Calculated properties

Formula; Case; Theory; Remark; Harmonic wavenumber [cm-1]
bare Ru(0001); "band of the W-F stretch of F bonded to Ru and W (the higher in wavenumber of 2 such; one mode per cell) at the reacting site before the step WF5* → WF4* + F* (earlier: WF6 dissociates at its bond to F), 1.0 nm² cell"; rev-vdW-DF2; such values missed their lab check in r2SCAN+rVV10; 419